rVV10 gives an isolated sheet of orthorhombic CrSBr (space group Pmmn) (2 layers) a magnetic moment of 1.00 μ_B/atom.
LDA gives a sheet of MnPSe3 (space group C2/m) (1 layer) (remark: not the ground state) a magnetic moment of 0.98 μ_B/atom.
PBEsol+U predicts that the (100) surface of TiRuO4 (space group Cmmm) (9.7 Å film) has a magnetic moment of 0.10 μ_B/atom.
PBEsol predicts that tetragonal FeCoNi (1 1 0) (space group I4mm) (3.5 Å film) has a magnetic moment of 1.76 μ_B/atom.
revPBE predicts that a (001) slab of FeB (about 8 Å thick, with Co for the outermost Fe) has a magnetic moment of 0.67 μ_B/atom.
PBE gives the (10-10) surface of MnFeTe2 (space group P-3m1) (14.4 Å film) a magnetic moment of 1.28 μ_B/atom.
PBEsol gives orthorhombic CoPd (1 0 0) (space group Pmmn) (6.6 Å film) a magnetic moment of 1.14 μ_B/atom.
LDA predicts that orthorhombic VSn3O8 (space group Immm) has a magnetic moment of 0.08 μ_B/atom.
LDA gives Al2Co (space group P-3m1) a magnetic moment of 0.09 μ_B/atom.
PBEsol predicts that orthorhombic WMn (space group Cmm2) has a magnetic moment of 0.60 μ_B/atom.
PBE predicts that γ-FeSi2 (1 1 1) (6.2 Å film) (remark: doubtful) has a magnetic moment of 0.00 μ_B/atom.
PBE gives the (100) surface of CoFe (space group Cmmm) (5.6 Å film) a magnetic moment of 2.28 μ_B/atom.